First-principles data

crystal & space group & system & method & remark & result \\
\hline
aqueous cleavage of the Si-O bond of Si(CH3)3-OSi(OH)3 (a cluster model of a silylated oxide or low-k film) by F⁻ & - & extra explicit waters: 3, etchant: 1 M, mechanism: associative & DLPNO-CCSD(T)/CBS//B3LYP-D4 plus ωB97M-V/SMD solvation & this method missed its lab check; the change with temperature is unreliable & log₁₀(k_TST/s⁻¹) per bond (80 °C, [etchant] = 1 M) -3.4 \\
amorphous Ta2O5 surface with 4.7 OH groups per nm² after Ru(tmm)(CO)3 reacts with O-H* to form O-Ru(CO)3(tmm·H)* & - & reaction Ru(CO)3(tmm·H)* + H2 → Ru(CO)2(tmm·H)(H2)* + CO, cell footprint 1.27 nm² & optB88-vdW//r²SCAN+rVV10 & not checked against measurements; a lower path may exist; one patch of a glass that a learned potential made; the slab has a lower form & transition-state energy relative to the adsorbed state 1.26 eV; ΔE‡ relative to the separated reactants 0.97 eV \\
the reaction Al(CH3)3Cl* → Al(CH3)3* + Cl* on Al/Rh-terminated RhAl(110) & - & - & r²SCAN+rVV10//rev-vdW-DF2 & the same calculation in rev-vdW-DF2 missed its lab check; a pose with a barely broken bond is lower & intrinsic activation energy of the surface step, from the adsorbed reactant 0.21 eV \\
dissociation of MoO2HCl into Mo(O)HCl and O in the gas phase & - & - & PBE0-D3(BJ)//ωB97X-D3(BJ) & not checked against measurements & bond strength (BDE, 0 K) 6.07 eV \\
single rhodium adatom supported on monolayer SnS2 in the 1T phase & - & before reaction with the surface & r²SCAN+rVV10 & this method missed its lab check & energy gain on adsorption of an isolated atom, E(slab) + E(free atom) − E(adatom/slab) 4.64 eV \\
fivefold-coordinated site on ScF3(100) & - & reaction Sc(OCH3)2* + F* + CH3OH(g) → Sc(OCH3)3* + HF(g) at a top Sc atom (originally bonded to 5 F), simulation cell with a 1.62 nm² cross-section parallel to the surface & r²SCAN+rVV10 & not checked against measurements; a state may be metastable & reaction energy ΔE for taking up the ligand 0.77 eV \\
zincblende Ge0.5Si0.5 & F-43m, No. 216 & tungsten on the silicon site, chemically ordered model, uncharged defect, 2 unpaired e⁻ & HSE06 & from a small supercell, whose images affect the defect strongly & isotropic on-site force constant of W 16.0 eV/Å² \\
Ga/Ta co-substituted anatase TiO2 with 1 Ga and 1 Ta on the Ti sublattice per 8 f.u. & - & energetically most favorable arrangement found, stress-free cell (P-42m), referred to ideal anatase axes with a ≤ b, mechanically clamped single-domain response at 0 K & PBEsol & the same calculation in r2SCAN+rVV10 missed its lab check & ε_r along b between E = −1 and +1 MV/cm 50.6; b-axis polarization induced by an electric field of 1 MV/cm 4.40 μC/cm²; volumetric capacitive energy density at 1 MV cm⁻¹ along b 2.19 J/cm³ \\
SiPh(OMe)3 adsorbed on bare RuO2(110) & - & molecular adsorption, coverage 0.85 nm⁻² & vdW-DF2 & at best metastable, as a reacted form is lower in r2SCAN+rVV10 & shortest O-Ru bond length between adsorbate and surface 2.29 Å \\
amorphous InGaZnO4 (cooled at 3 K/ps) & - & Ga atom (bonded to 4 O; to 5 O without the defect; 2.39 Å from the defect) at an O vacancy (charge 0; the missing O was bonded to 3 Ga; nearest metals Ga at 1.7 Å, Ga at 1.9 Å, Ga at 2.4 Å, Ga at 2.8 Å and Zn at 3.3 Å) & HSE06 on r²SCAN geometries & such values missed their lab check; a learned potential made the glass & NQCC C_Q for Ga-71 32.7 MHz \\
polar dissociation of an isolated LaOF molecule to LaO⁺ and F⁻ by electron impact & - & - & ωB97M-V//ωB97X-D3(BJ) & not checked against measurements & 0 K thermochemical threshold energy 7.98 eV \\
slab model of the monoclinic ZrO2 (001) surface (P21/c, free-standing, 5 cation layers) & - & pristine surface & PBEsol on r²SCAN+rVV10 geometries & not checked against measurements & specific surface energy (mean of both faces) 1.54 J/m²; ΔE vs. bulk monoclinic (P21/c) 516.3 meV per cation; magnitude of the vacuum-level step across the film 0.02 eV \\